First-principles data

With r2SCAN+rVV10, we obtain for the reaction O-H* + Ti(NMe2)4 → O-Ti(NMe2)3* + HNMe2 (Ti(NMe2)4 = tetrakis(dimethylamido)titanium) on SiOCH, modeled as methylated amorphous SiO₂ with 2.8 Si-CH₃ and 1.4 OH per nm² (cell footprint 1.45 nm²) (remark: one patch of a glass that a learned potential made; the slab may have a lower form) a Ti–O bond length of the newly formed bond in the product of 1.87 Å.